Calculations on interstitial N at the Σ3 (111)[1-10] symmetric tilt grain boundary in fluorite NiSi2 (preferred segregation site, areal solute density 1/0.88 nm⁻²) with r2SCAN yield a nearest Si neighbor distance of the N solute of 1.66 angstrom, a nearest Ni neighbor distance of the N solute of 2.14 angstrom, a net Bader charge of the N solute of -2.08 e and a Voronoi volume V_V of solute N of 15.5 Å3.
Calculations on interstitial N at the coincidence interface of tetragonal MoSi2(110) with Ti-terminated TiN(111) (most stable site, one solute atom per 0.71 nm², matched at 4:9 surface cells, rotated by 0.1°, TiN strained by 0.9% and 0.6%) with r2SCAN (remark: an idealized interface, with no sites tried inside the TiN) yield a nearest Si neighbor distance of the N solute of 1.75 angstrom, a nearest Ti neighbor distance of the N solute of 1.97 angstrom, a nearest Mo neighbor distance of the N solute of 2.18 angstrom, a net Bader charge of the N solute of -1.98 e and a Voronoi volume V_V of solute N of 9.1 Å3.